{"formula": "CdHg₄Se₃STe", "sg": "C222₁", "case": "-2% (010) biaxial strain", "xc": "r²SCAN", "longest center-to-vertex distance in the Te coordination polyhedron [Å]": 2.806, "(010) out-of-plane strain [%]": 2.983}
{"formula": "SrCaMg₄O₆", "sg": "C2/m", "case": "+1.5% (001) biaxial strain", "xc": "rigid-ion Morse (force field)", "strain energy [meV per atom]": 3.787, "mean in-plane normal stress in the tension-positive convention [GPa]": 3.313}
{"formula": "Nb3GeO6", "sg": "P6322", "xc": "MACE-MPA-0 (machine-learned potential)", "bulk modulus K [GPa]": 173}
{"formula": "Ba₂CuNi₃P₈", "sg": "P4̄m2", "xc": "PBEsol+DMFT", "highest long-lived on-site d-electron moment in the paramagnetic (PM) phase [μB]": 0.050, "maximum instantaneous local moment of a d shell [μB]": 0.978, "quasiparticle mass enhancement": 1.132}
{"formula": "Cd₅HgO₆", "sg": "C2/m", "case": "+1.6% (001) biaxial strain", "xc": "TASK", "remark": "doubtful: so small a gap may close between the k-points", "median optical transition energy [eV]": 5.969}
{"formula": "TiNb₂AlC₂", "sg": "P6₃/mmc", "case": "lattice parameters set to HfNb₂AlC₂ values", "xc": "r²SCAN", "average nearest-neighbor distance [Å]": 2.318, "average nearest-neighbor distance at the 6-coordinate Ti site [Å]": 2.238}
{"formula": "CsLi₂Cl₃", "sg": "P4̄m2", "case": "lattice parameters set to CsLi₂Br₃ values", "xc": "r2SCAN+SOC", "calculated bandgap [eV]": 5.54}
{"formula": "PdCu₂Al", "sg": "P4/mmm", "xc": "AM05", "remark": "doubtful: it includes the strain energy of another functional's geometry", "E_form [eV/atom]": -0.42}
{"formula": "Ba₂SrCaSe₃S", "sg": "C2/m", "case": "ordered C2/m structure with 50% unlike-atom pairs", "xc": "HSE", "E_form [eV/atom]": -2.24}
{"formula": "RuSi₂", "sg": "Immm", "xc": "GGA-PBEsol", "volume [Å^3/atom]": 13.8}
{"formula": "Sn₃Ge₂Si₇", "sg": "Cm", "xc": "r²SCAN", "volume [Å^3/atom]": 23.7}
{"formula": "La₂ErAg", "sg": "I4/mmm", "xc": "MACE-MPA-0 (machine-learned potential)", "E_form [eV/atom]": -0.14}